We ran r²SCAN+rVV10 on Co3Ag3Sb4 [P3] and found that its average volume per atom is 17.9 Å³ per atom.

We ran r²SCAN+U on Ag1 Cr1 O4 V1 [Pma2] and found that its heat of formation is -1.97 eV per atom.

When As4 Ga2 Si1 Zn1 [I-42m] is calculated with HSE06, the calculated smallest direct band-gap energy E_g,dir is 1.68 eV.

When Cu1 O3 V1 [R3c] is calculated with r²SCAN+U, the max. atomic moment is 0.65 μB and the magnetic polarization J is 0.00 T.

When NiS [Pmma] is calculated with r²SCAN+rVV10, the density ρ is 4.50 g/cc, the atomization energy per atom is 4.27 eV per atom and the density of states at the Fermi energy is 0.369 per eV per atom. Experimentally, NiS (phase not stated) has a cohesive energy of 189 kcal/mol, or 4.1 eV per atom. Experimentally, NiS (rhombohedral, R3m) has a density of 5.5 g/cm³.

We ran r2SCAN on Ba1 Mo1 S4 [I4_1/a] and found that its calculated band gap is 1.31 eV.

We ran r²SCAN+rVV10 on syngenite (K2Ca(SO4)2·H2O) and found that its density ρ is 2.67 g/cc, its ΔE vs. competing phases is -4 meV/atom and its atomization energy per atom is 4.57 eV per atom. In experiments on it, the density is 2.603 g/cm³ (syngenite).

We ran r²SCAN+rVV10 on Ge1 O7 V2 [P-42_1m] and found that its heat of formation is -2.25 eV per atom.

We ran r2SCAN on Cd3Be2O5 [P21/c] and found that its heat of formation is -1.91 eV per atom.

We ran r2SCAN on Au1 O4 Tl1 Zn2 [R-3m] and found that its magnetic moment is 0.00 μB/atom.

We ran r2SCAN on Ga1 Si5 [P-3m1] and found that its magnetic moment is 0.00 μB/atom.

When GdNiO2 [C2/m] is calculated with r²SCAN+U, the max. atomic moment is 6.85 μB, the magnetic polarization J is 0.00 T and the energy gain of the FM state over the most stable alternative spin configuration is -7 meV per magnetic atom.

When R8 Ge is calculated with r2SCAN, the bulk modulus B_0 is 65 GPa. When Ge (Fd-3m) is measured, the bulk modulus is 77.2 GPa.

We ran DD-r²SCANH with spin-orbit coupling on S2 W1 [P-62c] and found that its DD-r²SCANH E_g(min. direct) − E_g(fundamental) is 0.10 eV.

We ran HSE06 on B7 Br6 Cl8 Fe2 N7 Ni1 V4 [P1] and found that its calculated band gap is 2.43 eV.

We ran r2SCAN on Al1 O5 Sb1 Sr2 [Pca2_1] and found that its calculated band gap is 3.87 eV.